Calculated properties

Crystal & System & Functional & Remark & Result \\
\hline
atomic F adsorbed on hydroxylated hexagonal La2O3(0001), with 10.0 OH per nm² & coverage 0.83 per nm² & ωB97M-V//r2SCAN+rVV10 & not checked against measurements; one of several forms of this termination; the surface is metastable, as it has a lower form & adsorption energy (negative if bound) -3.16 eV; adsorption energy (against half a free F2 molecule) -2.34 eV \\
CH$_3$CH(CH$_3$)NH$_2$(ads) on Rh(111) & - & rev-vdW-DF2 & this method missed its lab check & adsorption energy (negative if bound) -1.44 eV; formation energy (against CH4(g), NH3(g) and H2(g)) 0.64 eV \\